At the r²SCAN level, an O vacancy holding one H (charge 0; as H on metal; the missing O was bonded to 1 In, 1 Ga and 1 Zn; nearest metals Zn at 1.8 Å, In at 2.4 Å, Ga at 2.8 Å, In at 3.2 Å and Zn at 3.4 Å) in amorphous InGaZnO4 of low density (5.53 g/cm³) (remark: not checked against measurements; a learned potential made the glass; it may ionize in a larger cell; this form is never the stable one in HSE06) shows a standard deviation of the whole ESR pattern from In, Ga and H hyperfine splittings of 573.1 mT, a standard deviation of the whole ESR pattern from In, Ga and H hyperfine splittings (without the nucleus that adds most) of 19.3 mT and a participation ratio of the spin (as a share of a cell of about 170 atoms) of 0.028.